Simulation summary

formula; space group; system; functional; remark; result
Sn-doped MgZnO2 (Pmc2₁), 6.25% Sn_Zn, 1.3×10²¹ cm⁻³; -; ordered alloy phase, periodic dopants in the neutral charge state, undoped r2SCAN lattice vectors, spin-orbit effects omitted; r²SCAN; not checked against measurements; "theoretical Ē(Sn s, gap) − E_V 1.64 eV; theoretical Sn s gap-state band bottom, measured from the valence-band maximum 1.59 eV; theoretical energy of the top of the Sn s gap level above E_v 1.69 eV; degree of filling of the Sn s level within the gap 100 %; Sn share of the in-gap Sn s level 27 %"
amorphous Ta2O5 surface at a coverage of 4.7 OH per nm²; -; "C atom (in C6H16HfN2; bonded to 3 H and C; one of 2 alike) of the adsorbed product of the step O-H* + O-Hf(NEtMe)3* → (O)2Hf(NEtMe)2* + HNEtMe (earlier: Hf(NEtMe)4 binds at O-H and loses NEtMe as HNEtMe), surface coverage 0.79 nm⁻²"; r2SCAN+rVV10; "one small patch, and a learned potential made the glass; the surface is metastable, as it has a lower form; the product may have lower forms"; "bond length d(C-H) 1.09 angstrom; C-C bond distance 1.52 angstrom; height above the topmost non-hydrogen atom of the adsorbate-free surface 0.5 angstrom"
OH-terminated amorphous InGaZnO4 (6.9 OH nm⁻²); -; "band of the bend of OH bonded to Mo (mixed with the torsion of OH bonded to Mo; one mode per cell) at the reacting site after the step O-MoO2Cl* + H2O → O-MoO2(OH)* + HCl (earlier: MoO2Cl2 binds at O-H and loses Cl as HCl), 1.2 nm² per periodic cell"; rev-vdW-DF2; "such values missed their lab check in r2SCAN+rVV10; one small patch, and a learned potential made the glass; the product may have lower forms"; harmonic normal-mode frequency 1095 cm^-1
wet-etch step in which H2O2 cleaves the In-N bond of InF2(H2O)-NHIn(OH)2(H2O), a cluster representing InN, in water without breaking its own O-O bond; -; explicit solvation by 3 further H2O, 1 mol dm⁻³ etchant, mechanism in which the metal first coordinates the new ligand; PBE0-D3(BJ)/SMD//B3LYP-D4; "this method missed its lab check; includes the metal's uptake of water; the metal may hold too few waters; forms with a further bridge, which can be much lower, were left out"; "Gibbs free energy of the reactant complex relative to the separated reactants at 25 °C -38.3 kJ/mol; activation free energy from the separated reactants to the first transition state (In–O bond formation) at 25 °C -15.5 kJ/mol; ΔG of the intermediate vs. separated reactants (bond intact, new ligand other than H2O on the metal, 25 °C) -34.8 kJ/mol; free energy of the second transition state (In–N bond breaking and 2 hydrogen transfers) with respect to the isolated reactants at 25 °C 26.8 kJ/mol; ΔG_PC relative to isolated reactants (T = 25 °C) -45.4 kJ/mol"
intermetallic Al3Zr; I4/mmm, No. 139; free-standing wire, 0.81 nm across and running along [100],, Strukturbericht D0₂₃, 12 atoms per translational repeat, stoichiometry Al9Zr3; r²SCAN; "not checked against measurements; magnetic here, unlike the bulk, perhaps spuriously"; "energy per atom relative to the bulk crystal at 0 K 1.068 eV per atom; (E − E_bulk)/A at 0 K (A the nominal surface area) 2.02 J/m²"
aqueous-phase dissociation according to [Pb(C5H7O2)(H2O)3]⁺ ⇄ H⁺ + [Pb(C5H7O2)(OH)] + 2 H2O; -; ligand, in any protonation state: acetylacetonate; DLPNO-CCSD(T)/CBS//B3LYP-D4 plus ωB97M-V/SMD solvation with no outer waters and a literature proton hydration energy; "the same calculation in ωB97M-V/SMD missed its lab check; the method's mean absolute error on like measurements is 4.4 log units"; acid dissociation exponent at 25 °C 6.5
clean IrO2(110); -; recoil ejection of O from the surface, topmost O, bonded to 2 Ir atoms of the slab, initial velocity along the outward normal, 1.20 nm² supercell, T = 0 K; r2SCAN molecular dynamics; "not checked against measurements; r2SCAN probably overstates the slab's magnetism; from the kinematics of one elastic head-on hit from behind, so not a sputtering threshold"; "binary-collision lower limit on the He ion energy needed for the threshold recoil 9.00 eV; binary-collision lower limit on the Ne ion energy needed for the threshold recoil 5.84 eV; binary-collision lower limit on the Ar ion energy needed for the threshold recoil 7.05 eV; binary-collision lower limit on the Kr ion energy needed for the threshold recoil 10.7 eV; binary-collision lower limit on the Xe ion energy needed for the threshold recoil 14.9 eV; minimum electron kinetic energy needed to reach the recoil threshold 40.4 keV"
the reaction HCOOH* → HCO* + OH* on Ir(100); -; -; harmonic transition-state theory on optB88-vdW//rev-vdW-DF2; the same calculation in rev-vdW-DF2 missed its lab check on barriers; "log10 of the forward rate constant in s⁻¹ at 200 °C 9.6; log10 of the forward rate constant in s⁻¹ at 300 °C 9.9; log10 of the forward rate constant in s⁻¹ at 400 °C 10.2; log10 of the backward rate constant in site⁻¹ s⁻¹ at 300 °C and unit coverages 5.1; log10 of the reactive sticking coefficient at 300 °C -0.1"
exchange reaction GeCl4(g) + GeH4(g) → GeHCl3(g) + GeH3Cl(g); -; -; CCSD(T)//ωB97X-D3(BJ); not checked against measurements; reaction enthalpy ΔH_r (298 K) -4.9 kJ/mol
clean (010)-oriented NiSi surface (Pnma convention, b shorter than a and c); -; O atom (bonded to H and C, and to Si of the surface) of intact adsorbed tBuOH, surface coverage 0.89 nm⁻²; PBEsol ΔSCF on r2SCAN+rVV10 geometries; "not checked against measurements; the thin slab distorts; the surface is metastable, as it has a lower form"; core-level O 1s binding-energy shift (relative to O bonded to H and C in gaseous tBuOH, after adding the adsorbate-free surface's work function) 0.07 eV
aqueous cleavage of the Zn-O bond of Zn(OH)(H2O)2-OGa(OH)2(H2O) (a cluster model of an oxide of In, Ga, Zn or Sn, such as IGZO or ITO) by oxalic acid; -; explicit solvation by 3 further H2O, 1 mol dm⁻³ etchant, mechanism in which the metal first coordinates the new ligand; LC-ωPBE-D3(BJ)/SMD//B3LYP-D4; "this method missed its lab check; the change with temperature is unreliable; the metal has fewer neighbors than in many solids, so may react far more easily than its film; the metal may hold too few waters; ωB97M-V's barriers on metals are below measured ones; forms with a further bridge, which can be much lower, were left out"; log10 of the pseudo-first-order Eyring rate constant per bond in s⁻¹ at 80 °C and 1 mol/L etchant 8.1
hafnon (HfSiO4); -; defect pair of hafnium-site yttrium and oxygen-site fluorine (Y_{Hf}–F_{O}), ground-state structure at each charge state q; HSE06; not checked against measurements; "(0/+) thermodynamic transition level above the valence band edge 0.03 eV; dε(+1/0)/dP, referenced to the VBM -8 meV/GPa; linear pressure coefficient of E_CBM − ε(+1/0) 32 meV/GPa"